Within PET-OMAD-S (machine-learned potential), Ag8Si (I4/mmm) is found to have a shear modulus (Hill average) of 31.90 GPa, a Young's modulus (Hill average) of 87.59 GPa, an elastic constant C11 of 169.5 GPa, an elastic constant C12 of 73.42 GPa, an elastic constant C13 of 101.2 GPa and an elastic constant C33 of 141.6 GPa.
Within r2SCAN, CsZn4P2As (P4/mmm) is found to have a shear modulus (Hill average) of 26.47 GPa, a Young's modulus (Hill average) of 65.71 GPa, an elastic constant C11 of 109.0 GPa, an elastic constant C12 of 15.12 GPa and an elastic constant C13 of 20.79 GPa.
Within vdW-DF2, Ga2SSeTe (Cm) is found to have a shear modulus (Hill average) of 14.91 GPa, a Young's modulus (Hill average) of 37.42 GPa, a Poisson's ratio (Hill average) of 0.255, a longitudinal speed of sound in a polycrystal of 3.264 km/s, a transverse speed of sound in a polycrystal of 1.872 km/s and an elastic Debye temperature of 200.3 K.
Na2MgSnCl6 (R3) was studied in PET-OMat-S (machine-learned potential), where its shear modulus (Hill average) equals 10.78 GPa, its Young's modulus (Hill average) equals 28.60 GPa, its elastic constant C11 equals 41.64 GPa, its elastic constant C12 equals 20.12 GPa, its elastic constant C13 equals 21.49 GPa and its elastic constant C33 equals 38.46 GPa.